Calculated properties

When a 2D Ga2Se3 monolayer of the α-In2Se3 structure type (+4% in-plane biaxial strain, coherent polarization reversal, lattice parameters held fixed) is calculated with r²SCAN+rVV10 (remark: not checked against measurements; rough), the barrier out of a deeper well on the path is 56 meV per 5-atom cell.